{"formula": "HfMoS₃Te", "sg": "P3m1", "xc": "rev-vdW-DF2", "V/N [Å^3/atom]": 21}
{"formula": "Cs₄WSO₆", "sg": "P3", "xc": "PET-MAD-S 1.6 (machine-learned potential)", "V/N [Å^3/atom]": 26}
{"formula": "ordered IrGe₀.₅Si₀.₅", "sg": "Pmn2₁", "case": "[100] axis strained uniaxially by -2%", "xc": "DFT (PBEsol)", "V/N [Å^3/atom]": 15}
{"formula": "Cs₃CuF₅", "sg": "P4/mbm", "xc": "DFT (PBE)", "V/N [Å^3/atom]": 24}